Calculated properties

1. α-gallium nitride, complex formed by a substitutional Ca impurity at the Ga site and a substitutional Zn impurity at the Ga site (Ca(Ga)–Zn(Ga)), charge -1, spin 1/2, about Cs symmetry, nucleus: N with 3 Ga at 1.91 to 1.92 Å and 1 Zn at 2.00 Å, 3.11 Å from the atom with the most spin, mean of 2 alike: HSE ¹⁴N A-tensor eigenvalue of smallest magnitude 0.44 MHz, intermediate-magnitude principal value of the ¹⁴N hyperfine tensor 0.52 MHz, ¹⁴N HFC tensor principal value of greatest magnitude 4.75 MHz, core-polarization contribution to the ¹⁴N isotropic hyperfine coupling constant -1.28 MHz
2. wurtzite aluminum nitride, substitutional Mn impurity at the Al site (Mn(Al)), charge +1, spin 3/2, about Cs symmetry, nucleus: N with 1 Mn at 1.87 Å and 3 Al at 1.93 to 1.95 Å, 1.87 Å from the atom with the most spin, mean of 2 alike: HSE ¹⁴N A-tensor eigenvalue of smallest magnitude -0.10 MHz, intermediate-magnitude principal value of the ¹⁴N hyperfine tensor -1.51 MHz, ¹⁴N HFC tensor principal value of greatest magnitude -8.51 MHz, core-polarization contribution to the ¹⁴N isotropic hyperfine coupling constant 1.64 MHz
3. h-boron nitride (space group P6_3/mmc), complex formed by a substitutional Al impurity at the B site and a substitutional Si impurity at the B site (Al(B)–Si(B)), at the measured lattice, charge 0, spin 1/2, about C1 symmetry, nucleus: N with 2 B at 1.42 to 1.44 Å and 1 Si at 1.70 Å, 1.7 Å from the atom with the most spin: HSE ¹⁴N A-tensor eigenvalue of smallest magnitude 17.8 MHz, intermediate-magnitude principal value of the ¹⁴N hyperfine tensor 18.1 MHz, ¹⁴N HFC tensor principal value of greatest magnitude 26.2 MHz, core-polarization contribution to the ¹⁴N isotropic hyperfine coupling constant -2.19 MHz